[r2SCAN+rVV10 with HSE06 band edges] sulvanite-type copper tantalum telluride, point defect I_Te, at the defect's most favorable μ limit (remark: further charges may be stable): formation energy with Fermi level at valence band top (charge +1) = 0.59 eV, formation energy with Fermi level at valence band top (charge -1) = 3.71 eV